Simulation summary

When Rb$_{2}$Fe$_{2}$Cl$_{7}$ (space group C2/m) is calculated with r2SCAN+U+rVV10, the electron DOS effective mass is 14 m0, the effective density of states for electrons at T = 300 K is 1.3e+21 cm^-3, the E(next same-spin CB) − E(lowest CB) is 1.09 eV, the m$_{dh}$* is 16 m0, the effective density of states in the valence band at 300 K is 1.7e+21 cm^-3 and the separation of the two highest valence bands in the VBM spin channel is 1.19 eV.

When Mn$_{4}$SnO$_{8}$ (space group C2/m) is calculated with r2SCAN+U, the electron DOS effective mass is 3.3 m0, the effective density of states for electrons at T = 300 K is 1.5e+20 cm^-3, the E(next same-spin CB) − E(lowest CB) is 0.92 eV, the hole effective mass is 3.8 m0, the m$_{dh}$* is 4.3 m0 and the effective density of states in the valence band at 300 K is 2.3e+20 cm^-3.

We ran r2SCAN on NaCe$_{5}$S$_{8}$ (space group I$\bar{4}$) and found that its electron DOS effective mass is 10 m0, its effective density of states for electrons at T = 300 K is 8.1e+20 cm^-3, its E(next same-spin CB) − E(lowest CB) is 0.01 eV, its absolute energy difference between the majority- and minority-spin conduction band edges is 0.14 eV, its m$_{dh}$* is 21 m0 and its effective density of states in the valence band at 300 K is 2.4e+21 cm^-3.

When FeTaO$_{4}$ (iron(III) tantalate) (space group Pbcn) is calculated with r2SCAN+U, the electron DOS effective mass is 5.8 m0, the effective density of states for electrons at T = 300 K is 3.5e+20 cm^-3, the E(next same-spin CB) − E(lowest CB) is 0.02 eV, the hole effective mass is 1.7 m0, the m$_{dh}$* is 2.3 m0 and the effective density of states in the valence band at 300 K is 8.8e+19 cm^-3.

When Li$_{2}$CrO$_{2}$ (space group Immm) is calculated with r2SCAN+U, the electron DOS effective mass is 6.6 m0, the effective density of states for electrons at T = 300 K is 4.2e+20 cm^-3, the E(next same-spin CB) − E(lowest CB) is 1.20 eV, the hole effective mass is 3.9 m0, the m$_{dh}$* is 5.4 m0 and the effective density of states in the valence band at 300 K is 3.1e+20 cm^-3.

We ran r2SCAN+rVV10 on (ClO2)GeF5 (space group C2221) and found that its electron DOS effective mass is 11 m0, its effective density of states for electrons at T = 300 K is 9.3e+20 cm^-3, its energy offset of the second conduction band from the first is 0.00 eV, its hole effective mass is 43 m0, its m$_{dh}$* is 23 m0 and its effective density of states in the valence band at 300 K is 2.7e+21 cm^-3.

We ran r2SCAN on Mg$_{2}$InPN$_{4}$ (space group Pmn2$_{1}$) and found that its electron DOS effective mass is 0.31 m0, its effective density of states for electrons at T = 300 K is 4.2e+18 cm^-3, its energy offset of the second conduction band from the first is 1.39 eV, its hole effective mass is 2.0 m0, its m$_{dh}$* is 4.3 m0 and its effective density of states in the valence band at 300 K is 2.3e+20 cm^-3.

We ran r2SCAN on Bi4Si3O12 (space group I-43d) and found that its electron DOS effective mass is 7.9 m0, its effective density of states for electrons at T = 300 K is 5.6e+20 cm^-3, its energy offset of the second conduction band from the first is 0.00 eV, its hole effective mass is 1.8 m0, its m$_{dh}$* is 2.6 m0 and its effective density of states in the valence band at 300 K is 1.1e+20 cm^-3.